Calculated properties

## In5AlN4As2 (space group P3m1), Cd substituting for In (site 1 of 5), 1 in 15
DFT-PBEsol results
density of states within about 0.4 eV of the Fermi level: 0.190 states/eV per atom

## CaIrO3-type magnesium metasilicate(110) surface, t_film = 10.3 Å
PBEsol+D3(BJ) results
electron affinity: 2.54 eV